DFT results

Calculations on Ba2BiO4(10-1) surface [P1, No. 1] (a half-occupied layer of BiO2 termination above Ba) with r²SCAN yield a surface energy γ̄ (mean of top and bottom surfaces) of 0.50 J/m2 and an azimuthally averaged mean surface stress (tensile > 0) of 0.9 N/m.

With HSE, we obtain for rock salt ScN(110) surface [Fm-3m, No. 225] (a half-occupied layer of ScN termination above ScN, from the bulk band edges) an electron affinity χ of 3.14 eV.

With HSE, we obtain for Ca3C3Cl2(010) surface [Cmcm, No. 63] (a half-occupied layer of Cl termination above Cl, from the bulk band edges) an ionization potential (IP) of 5.05 eV.

Calculations on Co on Nd's site in NdBi2O4I [P4/mmm] with r2SCAN with HSE06 band edges (remark: further charges may be stable) yield a N_unpaired (excluding 4f, q = +1) of 3, a N_unpaired (excluding 4f, q = 0) of 4 and a N_unpaired (excluding 4f, q = -1) of 3.

Calculations on a substitutional F impurity at the S site (FS) in ordered W0.5Mo0.5SeS [P-6m2, No. 187] with r2SCAN+rVV10 with HSE06 band edges yield a number of unpaired electrons in the +1 charge state of 0.00 and a number of unpaired electrons in the 0 charge state of 1.

With r²SCAN, we obtain for Sc2CrB6(100) surface [Pbam, No. 55] (B termination above a half-occupied layer of B and Sc) a γ_surf of 3.36 J/m2.

Calculations on Mg on Zn's site in Mg2ZnSe2S [Cmc21] with r2SCAN with HSE06 band edges yield a (+/0) donor level above the valence band of 0.08 eV and a (+/0) donor level below the conduction band of 3.45 eV.

With r²SCAN, we obtain for a neutral O vacancy in LaNbO4 [I41/a] (O-rich) a defect formation enthalpy ΔHf of 6.29 eV.